{"compound": "YCo2Ir3", "space_group": "Cmmm", "method": "GGA-PBEsol", "remark": "doubtful: the cell and its end members may not have kept one structure", "excess enthalpy over a mechanical mixture of P6/mmm YCo5 and P6/mmm YIr5 [meV/atom]": -44.26}